First-principles data

* Mn3Pb in P63/mmc, hexagonal: DFT-PBEsol lowest optical phonon at the zone centre (negative if imaginary) 21.85 cm⁻¹
* BiGaO3 in Cm, monoclinic, at a pressure of 6 GPa: DFT-PBEsol lowest optical phonon at the zone centre (negative if imaginary) 57.90 cm⁻¹, mean electronic relative permittivity 5.973, long-wavelength refractive index (mean over directions) 2.444
* V8Pt in I4/mmm, tetragonal: DFT-r2SCAN lowest optical phonon at the zone centre (negative if imaginary) 128.2 cm⁻¹
* Ba2ScO3 in Immm, orthorhombic, uniaxial [001] strain of +0.75%: MACE-MPA-0 (machine-learned potential) lowest optical phonon at the zone centre (negative if imaginary) 69.97 cm⁻¹
* Al5As2Sb3 in R-3m, rhombohedral, -3% (11-20) biaxial strain: DFT-r2SCAN lowest optical phonon at the zone centre (negative if imaginary) 48.01 cm⁻¹
* K2CuIrH6 in P-3m1, trigonal: MACE-MPA-0 (machine-learned potential) lowest optical phonon at the zone centre (negative if imaginary) -66.69 cm⁻¹
* TiWVC3 in P3m1, trigonal: HSE12s lowest optical phonon at the zone centre (negative if imaginary) 116.2 cm⁻¹
* Fe3GaAl2 in P4/mmm, tetragonal, -3.6% (001) biaxial strain: PET-OMat-S (machine-learned potential) lowest optical phonon at the zone centre (negative if imaginary) 128.2 cm⁻¹
* CdZn3S2Se2 in Pm, monoclinic: HISS lowest optical phonon at the zone centre (negative if imaginary) 53.15 cm⁻¹
* SrLa2S2F4 in I4/mmm, tetragonal, -1% (001) biaxial strain: DFT-r2SCAN lowest optical phonon at the zone centre (negative if imaginary) 74.15 cm⁻¹
* rock-salt ScN in Fm-3m, cubic, +4.5% [111] uniaxial strain, lateral dimensions fixed: DFT-HSE06 lowest optical phonon at the zone centre (negative if imaginary) 263.4 cm⁻¹
* Cs4Cu4Te3Se in Cm, monoclinic, uniaxial [100] strain of -1.5%: DFT-PBEsol lowest optical phonon at the zone centre (negative if imaginary) 14.45 cm⁻¹, mean electronic relative permittivity 4.874, long-wavelength refractive index (mean over directions) 2.208
* LaZrBiO6 in P312, trigonal: DFT-r2SCAN lowest optical phonon at the zone centre (negative if imaginary) 79.57 cm⁻¹, mean electronic relative permittivity 4.440, long-wavelength refractive index (mean over directions) 2.107, birefringence (extraordinary less ordinary index) -0.239
* Ni3Zn3Al in R-3m: PET-OMat-S (machine-learned potential) lowest optical phonon at the zone centre (negative if imaginary) 85.15 cm⁻¹
* MoZn2Al in P4/mmm, tetragonal: DFT-HSE06 lowest optical phonon at the zone centre (negative if imaginary) 170.3 cm⁻¹
* Y2ScRh3Ni3In3 in Imm2, +0.5% biaxial strain in the (010) plane: PET-OMAD-S (machine-learned potential) lowest optical phonon at the zone centre (negative if imaginary) 58.69 cm⁻¹
* Sc2GaP in Cmcm, orthorhombic: DFT-HSE06 lowest optical phonon at the zone centre (negative if imaginary) 81.04 cm⁻¹
* MgCd4S2Te3 in R3m, rhombohedral: PET-MAD-S 1.6 (machine-learned potential) lowest optical phonon at the zone centre (negative if imaginary) 22.60 cm⁻¹, mean lattice thermal conductivity at 300 K 2.844 W/(m K), lattice thermal conductivity across the c axis at 300 K 3.105 W/(m K), mean lattice thermal conductivity at 300 K with a single isotope of each element 2.880 W/(m K)
* Cd2Hg3STe4 in Cm, monoclinic, -2.4% [010] uniaxial strain, lateral dimensions fixed: N12 lowest optical phonon at the zone centre (negative if imaginary) 19.87 cm⁻¹
* SnZrCl6 in R-3, rhombohedral, uniaxial [0001] strain of +0.8%: DFT-r2SCAN lowest optical phonon at the zone centre (negative if imaginary) 34.58 cm⁻¹
* MgHg2Zn2S5 in Imm2: DFT-PBEsol lowest optical phonon at the zone centre (negative if imaginary) 18.67 cm⁻¹
* CaAg2Se2 in P-3m1, trigonal: PET-OMAD-S (machine-learned potential) lowest optical phonon at the zone centre (negative if imaginary) 61.22 cm⁻¹
* VCu3 in Pm-3m: HSE12 lowest optical phonon at the zone centre (negative if imaginary) 149.0 cm⁻¹
* LiMgPtAs in F-43m, cubic: rev-vdW-DF2 lowest optical phonon at the zone centre (negative if imaginary) 51.70 cm⁻¹